Calculated properties

| Formula | System | Method | Remark | Result |
|---|---|---|---|---|
| hydrogenated a-SiCN containing 21 atom % H (Si$_{46}$N$_{32}$C$_{26}$H$_{28}$ supercell) | reaction Si-N + NH3 → Si-NH2 + H-N of one molecule with one Si-N bond, at one 1.84 Å bond picked for a low transition state, with the attacked Si bonded to 1 N and 3 C, and the leaving N to 3 Si at angles of 84° and 132° to the bond | r²SCAN+rVV10 | barely checked against measurements; the glass is a bond-switching model; this glass's gap and easiest reactions may be those of defects; probably about 0.2 eV too low, to judge by coupled cluster on molecules | energy of the activated complex relative to the free gas and the bare glass -0.08 eV; activation energy relative to the molecule's lowest-energy state next to the bond 0.28 eV |
| diffusion of the pair of substitutional S and a vacancy on Si sites in bulk C11b WSi2 | - | RPBE | not checked against measurements | migration barrier E$_m$ 1.17 eV |